Relaxed structures from a DFT study of RuSi (Pm-3m); in biaxial tension in (100)

They can include metastable forms, forms that only their symmetry keeps from distorting, and reference structures, such as a clean host or a free molecule. Many lattices were held, and may come from another functional.

The crystal (RuSi), relaxed in r2SCAN with its biaxial tensile strain held at 0.8% and its other strains free:
{"group": "P4/mmm", "cell": {"a": 2.936, "c": 2.901}, "sites": [["Ru", "1a", 0, 0, 0], ["Si", "1d", 0.5, 0.5, 0.5]]}

The crystal (RuSi), relaxed in r2SCAN with its biaxial tensile strain held at 2% and its other strains free:
{"group": "P4/mmm", "cell": {"a": 2.971, "c": 2.885}, "sites": [["Ru", "1a", 0, 0, 0], ["Si", "1d", 0.5, 0.5, 0.5]]}

The crystal (RuSi), relaxed in r2SCAN with its biaxial tensile strain held at 4% and its other strains free:
{"group": "P4/mmm", "cell": {"a": 3.03, "c": 2.86}, "sites": [["Ru", "1a", 0, 0, 0], ["Si", "1d", 0.5, 0.5, 0.5]]}

The crystal (RuSi), relaxed in r2SCAN with its biaxial tensile strain held at 6% and its other strains free:
{"group": "P4/mmm", "cell": {"a": 3.088, "c": 2.84}, "sites": [["Ru", "1a", 0, 0, 0], ["Si", "1d", 0.5, 0.5, 0.5]]}

The crystal (RuSi), relaxed in r2SCAN with its biaxial tensile strain held at 8% and its other strains free:
{"group": "P4/mmm", "cell": {"a": 3.146, "c": 2.819}, "sites": [["Ru", "1a", 0, 0, 0], ["Si", "1d", 0.5, 0.5, 0.5]]}

The crystal (RuSi), relaxed in r2SCAN with its biaxial tensile strain held at 10% and its other strains free:
{"group": "P4/mmm", "cell": {"a": 3.204, "c": 2.801}, "sites": [["Ru", "1a", 0, 0, 0], ["Si", "1d", 0.5, 0.5, 0.5]]}

The crystal (RuSi), relaxed in r2SCAN with its biaxial tensile strain held at 12% and its other strains free:
{"group": "P4/mmm", "cell": {"a": 3.263, "c": 2.779}, "sites": [["Ru", "1a", 0, 0, 0], ["Si", "1d", 0.5, 0.5, 0.5]]}

The crystal (RuSi), relaxed in r2SCAN with its biaxial tensile strain held at 16% and its other strains free:
{"group": "P4/mmm", "cell": {"a": 3.379, "c": 2.694}, "sites": [["Ru", "1a", 0, 0, 0], ["Si", "1d", 0.5, 0.5, 0.5]]}

The crystal (RuSi), relaxed in r2SCAN with its biaxial tensile strain held at 14% and its other strains free:
{"group": "P4/mmm", "cell": {"a": 3.321, "c": 2.746}, "sites": [["Ru", "1a", 0, 0, 0], ["Si", "1d", 0.5, 0.5, 0.5]]}

The crystal (RuSi), relaxed in PBEsol with its biaxial tensile strain held at 0.8% and its other strains free:
{"group": "P4/mmm", "cell": {"a": 2.934, "c": 2.899}, "sites": [["Ru", "1a", 0, 0, 0], ["Si", "1d", 0.5, 0.5, 0.5]]}

The crystal (RuSi), relaxed in PBEsol with its biaxial tensile strain held at 2% and its other strains free:
{"group": "P4/mmm", "cell": {"a": 2.969, "c": 2.882}, "sites": [["Ru", "1a", 0, 0, 0], ["Si", "1d", 0.5, 0.5, 0.5]]}

The crystal (RuSi), relaxed in PBEsol with its biaxial tensile strain held at 4% and its other strains free:
{"group": "P4/mmm", "cell": {"a": 3.027, "c": 2.857}, "sites": [["Ru", "1a", 0, 0, 0], ["Si", "1d", 0.5, 0.5, 0.5]]}

The crystal (RuSi), relaxed in PBEsol with its biaxial tensile strain held at 6% and its other strains free:
{"group": "P4/mmm", "cell": {"a": 3.086, "c": 2.835}, "sites": [["Ru", "1a", 0, 0, 0], ["Si", "1d", 0.5, 0.5, 0.5]]}

The crystal (RuSi), relaxed in PBEsol with its biaxial tensile strain held at 8% and its other strains free:
{"group": "P4/mmm", "cell": {"a": 3.144, "c": 2.814}, "sites": [["Ru", "1a", 0, 0, 0], ["Si", "1d", 0.5, 0.5, 0.5]]}

The crystal (RuSi), relaxed in PBEsol with its biaxial tensile strain held at 10% and its other strains free:
{"group": "P4/mmm", "cell": {"a": 3.202, "c": 2.793}, "sites": [["Ru", "1a", 0, 0, 0], ["Si", "1d", 0.5, 0.5, 0.5]]}

The crystal (RuSi), relaxed in PBEsol with its biaxial tensile strain held at 12% and its other strains free:
{"group": "P4/mmm", "cell": {"a": 3.26, "c": 2.764}, "sites": [["Ru", "1a", 0, 0, 0], ["Si", "1d", 0.5, 0.5, 0.5]]}

The crystal (RuSi), relaxed in PBEsol with its biaxial tensile strain held at 16% and its other strains free:
{"group": "P4/mmm", "cell": {"a": 3.377, "c": 2.668}, "sites": [["Ru", "1a", 0, 0, 0], ["Si", "1d", 0.5, 0.5, 0.5]]}

The crystal (RuSi), relaxed in PBEsol with its biaxial tensile strain held at 14% and its other strains free:
{"group": "P4/mmm", "cell": {"a": 3.318, "c": 2.722}, "sites": [["Ru", "1a", 0, 0, 0], ["Si", "1d", 0.5, 0.5, 0.5]]}

The crystal (RuSi), relaxed in RPBE with its biaxial tensile strain held at 0.8% and its other strains free:
{"group": "P4/mmm", "cell": {"a": 2.972, "c": 2.936}, "sites": [["Ru", "1a", 0, 0, 0], ["Si", "1d", 0.5, 0.5, 0.5]]}

The crystal (RuSi), relaxed in RPBE with its biaxial tensile strain held at 2% and its other strains free:
{"group": "P4/mmm", "cell": {"a": 3.007, "c": 2.92}, "sites": [["Ru", "1a", 0, 0, 0], ["Si", "1d", 0.5, 0.5, 0.5]]}

The crystal (RuSi), relaxed in RPBE with its biaxial tensile strain held at 4% and its other strains free:
{"group": "P4/mmm", "cell": {"a": 3.066, "c": 2.896}, "sites": [["Ru", "1a", 0, 0, 0], ["Si", "1d", 0.5, 0.5, 0.5]]}

The crystal (RuSi), relaxed in RPBE with its biaxial tensile strain held at 6% and its other strains free:
{"group": "P4/mmm", "cell": {"a": 3.125, "c": 2.874}, "sites": [["Ru", "1a", 0, 0, 0], ["Si", "1d", 0.5, 0.5, 0.5]]}

The crystal (RuSi), relaxed in RPBE with its biaxial tensile strain held at 8% and its other strains free:
{"group": "P4/mmm", "cell": {"a": 3.184, "c": 2.854}, "sites": [["Ru", "1a", 0, 0, 0], ["Si", "1d", 0.5, 0.5, 0.5]]}

The crystal (RuSi), relaxed in RPBE with its biaxial tensile strain held at 10% and its other strains free:
{"group": "P4/mmm", "cell": {"a": 3.243, "c": 2.835}, "sites": [["Ru", "1a", 0, 0, 0], ["Si", "1d", 0.5, 0.5, 0.5]]}

The crystal (RuSi), relaxed in RPBE with its biaxial tensile strain held at 12% and its other strains free:
{"group": "P4/mmm", "cell": {"a": 3.302, "c": 2.808}, "sites": [["Ru", "1a", 0, 0, 0], ["Si", "1d", 0.5, 0.5, 0.5]]}

The crystal (RuSi), relaxed in RPBE with its biaxial tensile strain held at 16% and its other strains free:
{"group": "P4/mmm", "cell": {"a": 3.42, "c": 2.717}, "sites": [["Ru", "1a", 0, 0, 0], ["Si", "1d", 0.5, 0.5, 0.5]]}

The crystal (RuSi), relaxed in RPBE with its biaxial tensile strain held at 14% and its other strains free:
{"group": "P4/mmm", "cell": {"a": 3.361, "c": 2.768}, "sites": [["Ru", "1a", 0, 0, 0], ["Si", "1d", 0.5, 0.5, 0.5]]}
